PBEsol predicts that ferroelectric Pca21-phase Hf0.25Zr0.75O2 with uncompensated V_O (1.56% of O sites) (stress-free, one quasi-random Zr24Hf8O63 cell, single domain, axis 1 the long one and 3 along the polarization as counted from fluorite) (remark: not checked against measurements) has a piezoelectric constant e33 of -1.68 C/m², a piezoelectric constant e31 of -1.45 C/m², a piezoelectric constant e32 of -1.67 C/m², a piezoelectric constant e15 of -0.23 C/m² and a piezoelectric constant e24 of 0.75 C/m².
r2SCAN+rVV10 gives polar orthorhombic (Pca21) ZrO2 with Y on 6.25% of the cation sites and Ta on 6.25% of the cation sites ((001) film at -2% biaxial strain, one quasi-random Zr28Y2Ta2O64 cell, single domain, axis 1 the long one and 3 along the polarization as counted from fluorite) (remark: not checked against measurements) a piezoelectric constant e33 of -1.03 C/m², a piezoelectric constant e31 of -0.89 C/m², a piezoelectric constant e32 of -1.91 C/m², a piezoelectric constant e15 of -0.04 C/m² and a piezoelectric constant e24 of 0.89 C/m².
LDA gives polar orthorhombic (Pca21) HfO2 with Zr on 50% of the cation sites (stress-free, one quasi-random Hf16Zr16O64 cell, single domain, axis 1 the long one and 3 along the polarization as counted from fluorite) (remark: not checked against measurements) a piezoelectric constant e33 of -1.61 C/m², a piezoelectric constant e31 of -1.24 C/m², a piezoelectric constant e32 of -1.52 C/m², a piezoelectric constant e15 of -0.17 C/m² and a piezoelectric constant e24 of 0.74 C/m².
r2SCAN+rVV10 predicts that Mg-doped wurtzite BeO with Mg on 4.17% of cation sites (stress-free, one quasi-random Be46Mg2O48 cell, single domain) (remark: not checked against measurements) has a piezoelectric constant e33 of 0.48 C/m², a piezoelectric constant e31 of -0.25 C/m², a piezoelectric constant e15 of -0.09 C/m² and a piezoelectric constant e31,f of a clamped film of -0.35 C/m².
r2SCAN+rVV10 predicts that wurtzite Al0.83Sc0.17N with La on 4.17% of the cation sites (stress-free, one quasi-random Al38Sc8La2N48 cell, single domain) (remark: not checked against measurements) has a piezoelectric constant e33 of 1.81 C/m², a piezoelectric constant e31 of -0.65 C/m², a piezoelectric constant e15 of -0.39 C/m² and a piezoelectric constant e31,f of a clamped film of -1.42 C/m².
r2SCAN+rVV10 gives Sr-substituted polar orthorhombic Hf0.5Zr0.5O2 with Sr on 3.12% of cation sites and 1.56% of the O sites vacant to compensate it ((111) film at +2% biaxial strain, one quasi-random Zr16Hf15SrO63 cell, single domain, axis 1 the long one and 3 along the polarization as counted from fluorite) (remark: not checked against measurements) a piezoelectric constant e33 of -1.37 C/m², a piezoelectric constant e31 of -2.11 C/m², a piezoelectric constant e32 of -1.85 C/m², a piezoelectric constant e15 of -0.40 C/m² and a piezoelectric constant e24 of 0.61 C/m².
HSE06 gives Si-doped polar orthorhombic ZrO2 (Pca2₁) with Si on 3.12% of cation sites (stress-free, one quasi-random Zr31SiO64 cell, single domain, axis 1 the long one and 3 along the polarization as counted from fluorite) (remark: not checked against measurements) a piezoelectric constant e33 of -1.60 C/m², a piezoelectric constant e31 of -2.29 C/m², a piezoelectric constant e32 of -1.84 C/m², a piezoelectric constant e15 of -0.48 C/m² and a piezoelectric constant e24 of 0.74 C/m².
LDA predicts that GaN (wurtzite), Mg content 8.33% and Ti content 8.33% of cation sites ((0001) film at +2% biaxial strain, one quasi-random Ga40Mg4Ti4N48 cell, single domain) (remark: not checked against measurements) has a piezoelectric constant e33 of 1.41 C/m², a piezoelectric constant e31 of -0.28 C/m², a piezoelectric constant e15 of -0.18 C/m² and a piezoelectric constant e31,f of a clamped film of -0.75 C/m².